| crystal | space group | case | theory | result |
|---|---|---|---|---|
| CoAlGe | P4/nmm | +2% biaxial strain in the (110) plane, other dimensions held | r²SCAN | magnetic moment 0.20 μB/atom |
| Li5GaO4 | P2/m | - | GGA-PBEsol | heat of formation -1.93 eV atom⁻¹ |